wurtzite AlN in P63mc, Ge on N's site, charge 0, spin 1/2, about C1 symmetry, nucleus: Al with 4 N at 1.87 to 1.90 Å, 4.83 Å from the atom with the most spin / PBEsol on HSE06 geometries (remark: rough, as it's sensitive to the k-mesh; the isotropic part lacks core polarization) / ²⁷Al Fermi contact coupling A_iso: 6.88 MHz / ²⁷Al anisotropic hyperfine constant b (A∥ = a + 2b): 1.89 MHz
α-Al2O3, N–N defect pair (N_O–N_O), charge -1, spin 1/2, about C1 symmetry, nucleus: Al with 2 N at 1.84 to 1.99 Å and 4 O at 1.87 to 2.09 Å, 1.99 Å from the atom with the most spin / PBEsol on HSE06 geometries (remark: the isotropic part lacks core polarization) / ²⁷Al Fermi contact coupling A_iso: -18.3 MHz / ²⁷Al anisotropic hyperfine constant b (A∥ = a + 2b): 1.94 MHz
GaN (gallium nitride), vacancy–Al defect pair (V_Ga–Al_Ga), charge -1, spin 1, about C1 symmetry, nucleus: Al with 4 N at 1.80 to 1.92 Å, part of the defect, 3.87 Å from the atom with the most spin / PBEsol on HSE06 geometries (remark: the isotropic part lacks core polarization) / ²⁷Al Fermi contact coupling A_iso: -3.05 MHz / ²⁷Al anisotropic hyperfine constant b (A∥ = a + 2b): 0.17 MHz
diamond cubic Si in Fd-3m, Al on Si's site next to Au on Si's site, charge -1, spin 1/2, about Cs symmetry, nucleus: Al with 3 Si at 2.43 to 2.44 Å and 1 Au at 2.53 Å, part of the defect, 3.77 Å from the atom with the most spin / r2SCAN on HSE06 geometries (remark: the isotropic part lacks core polarization) / ²⁷Al Fermi contact coupling A_iso: -10.2 MHz / ²⁷Al anisotropic hyperfine constant b (A∥ = a + 2b): -0.78 MHz
C in Fd-3m, Al on C's site, charge 0, spin 1/2, about C3v symmetry, nucleus: Al with 4 C at 1.77 to 1.84 Å, part of the defect, 1.84 Å from the atom with the most spin / r2SCAN on HSE06 geometries (remark: the isotropic part lacks core polarization) / ²⁷Al Fermi contact coupling A_iso: -19.2 MHz / ²⁷Al anisotropic hyperfine constant b (A∥ = a + 2b): 18.3 MHz
beta-Si3N4 in P6_3/m, H–Al defect pair (H_i–Al_Si), charge -1, spin 1/2, about Cs symmetry, nucleus: Al with 4 N at 1.83 to 1.84 Å, part of the defect, 2.59 Å from the atom with the most spin / r2SCAN on HSE06 geometries (remark: this charge is never the stable one; the isotropic part lacks core polarization) / ²⁷Al Fermi contact coupling A_iso: -0.45 MHz / ²⁷Al anisotropic hyperfine constant b (A∥ = a + 2b): 0.52 MHz
Si2N2O in Cmc2_1, H–Al defect pair (H_i–Al_Si), charge -1, spin 1/2, about C1 symmetry, nucleus: Al with 1 O at 1.71 Å and 3 N at 1.83 to 1.84 Å, part of the defect, 3.29 Å from the atom with the most spin / PBEsol on HSE06 geometries (remark: this charge is never the stable one; the isotropic part lacks core polarization) / ²⁷Al Fermi contact coupling A_iso: -1.35 MHz / ²⁷Al anisotropic hyperfine constant b (A∥ = a + 2b): 0.46 MHz